Simulation summary

HSE06 run on Tl4CdZn5Te8 (C2) finished: calculated Eg = 1.90 eV
r²SCAN+rVV10 run on rhombohedral Na3Te2Br (No. 167) finished: ρ = 3.65 g/cm^3, energy above the convex hull of competing phases = 63 meV atom⁻¹, E_coh = 2.75 eV atom⁻¹
r2SCAN run on tetragonal Sr4La5C18 (No. 123) finished: magnetic moment = 0.00 μB/atom
r²SCANh run on triclinic ZnMo3Te2Se2 (No. 2) finished: calculated Eg = 1.30 eV
r²SCAN+rVV10, from the optical spectrum run on rhombohedral Pb2Bi7Se (No. 160) finished: intraband plasma frequency = 2.37 eV
HSE06 run on orthorhombic BePtS (No. 29) finished: magnetic moment = 0.00 μB/atom
r2SCAN run on rhombohedral Y3PN4 (No. 160) finished: ρ = 5.39 g/cm^3, energy above the convex hull of competing phases = 158 meV atom⁻¹, E_coh = 5.92 eV atom⁻¹
r2SCAN run on monoclinic BeWO(PO4)2 (No. 13) finished: B0 = 40 GPa
r2SCAN run on triclinic Hf2ON2 (No. 1) finished: magnetic moment = 0.00 μB/atom
r²SCAN+rVV10 run on wurtzite AlN, temperature: 300, grain: 20 finished: κph ∥ c (300 K, BTE, r2SCAN) = 320.46 W/m·K; vs observed: thermal conductivity = 180 W/(m K) (ceramic, sintered)
r2SCAN run on monoclinic Mo5C2 (No. 15) finished: ρ = 9.23 g/cm^3, energy above the convex hull of competing phases = 51 meV atom⁻¹, E_coh = 6.26 eV atom⁻¹, electronic DOS g(EF) = 0.60 per eV per atom
r2SCAN run on hexagonal ScHfN2 (No. 194) finished: energy width of the hyperbolic regime = 0.00 eV, chroma C* = 31, lightness L* = 63, CIELAB a* = 11, CIELAB b* = 29, lowest of the three principal plasma energies = 3.92 eV
HSE06 run on As2TeSe2 (C2/m) finished: calculated minimum direct energy gap = 1.13 eV
r2SCAN run on hexagonal EuTa2WS6 (No. 174) finished: volume = 20.9 Å³/atom
r2SCAN run on ringwoodite (Mg2SiO4), temperature: 300 finished: largest principal value of the r2SCAN BTE lattice thermal conductivity tensor at 300 K = 33.36 W/m·K, average LTC at 300 K excluding isotope scattering, from r2SCAN Boltzmann transport calculations = 34.63 W/m·K, 4-phonon to total scattering rate ratio for heat-carrying modes (phonon BTE, r2SCAN, 300 K) = 3.4 %, MFP below which phonons contribute 50% of κ_lat at 300 K (r²SCAN, BTE) = 61.9 nm, κL along a at 300 K (BTE, r2SCAN) = 33.36 W/m·K, b-axis lattice thermal conductivity at 300 K from the Boltzmann transport equation with r2SCAN = 33.36 W/m·K; vs observed: Mg2SiO4 (forsterite, Pnma): thermal conductivity = 3.3 W/(m K) (ceramic)
r²SCAN+rVV10 run on triclinic ordered Rb2Te1.5S1.5 (No. 1), (1-10) surface finished: surface energy σ = 0.29 J m⁻²
r²SCAN, of the electrons alone, at long wavelengths run on ScAlCTe (Pna21) finished: Δn = 0.157, refractive index = 3.232
phonons alone in r²SCAN, at 300 K run on rhombohedral Na2Mg2N (No. 166), spin-orbit: if heavy finished: r2SCAN electron-phonon resistivity at 300 K, SOC-corrected where applicable = 7.96 μΩ-cm, r2SCAN electron mean free path at 300 K, including any spin-orbit correction = 21.3 nm
G₀W₀@r²SCAN run on tetragonal HfTa4Ru (No. 99), start: r²SCAN finished: G0W0 quasiparticle lifetime of electrons 2 eV above the Fermi level = 8.5 fs, single-shot GW inelastic MFP of excited electrons at 2 eV = 2.6 nm, G0W0 quasiparticle lifetime of holes 2 eV below the Fermi level = 4.3 fs, inelastic scattering length of holes at 2 eV in the G0W0 approximation = 1.1 nm, single-shot GW inelastic MFP of excited electrons at 5 eV = 0.6 nm
r²SCAN+rVV10 run on orthorhombic BaPdS2 (No. 63) finished: modulus of rigidity (G) = 22 GPa, Young's modulus = 58 GPa
r2SCAN run on monoclinic Na7BiMg2HgTeO12 (No. 5) finished: ρ = 5.44 g/cm^3, energy above the convex hull of competing phases = 28 meV atom⁻¹, E_coh = 3.82 eV atom⁻¹
perturbation theory (r²SCAN) run on CsNbW2Se6 (P-62m), temperature: 600, bands: hse06, carriers: electrons, doping: 19 finished: high-frequency dielectric constant used as input to AMSET = 8.6
HSE06 run on ScCuZnP2 (P3m1) finished: calculated minimum direct energy gap = 1.18 eV, ρ = 4.76 g/cm^3, energy above the convex hull of competing phases = -27 meV atom⁻¹
Boltzmann equation in the hybrid HSE06 run on tetragonal ZnCoAlO4 (No. 91), temperature: 300 finished: direction-averaged lattice thermal conductivity κ_lat at 300 K from the HSE06 phonon BTE = 37.82 W/m·K, HSE06 lattice thermal conductivity along the least conductive direction at 300 K = 36.9 W/m·K, κL,max/κL,min at 300 K (HSE06, BTE) = 1.07, mode-averaged relative phonon linewidth ⟨Γ/ω⟩ (HSE06 + BTE, 300 K) = 0.53 %, relative coherence contribution to the lattice thermal conductivity at 300 K (BTE, HSE06) = 1.31 %